Calculated properties

r²SCAN+rVV10 gives a BiBrTe/WSe2 heterobilayer an interface dipole of 0.011 eV. r²SCAN+rVV10 gives a film of ZrSi2(010) on NaNO3(10-14) an interface dipole of 0.97 eV.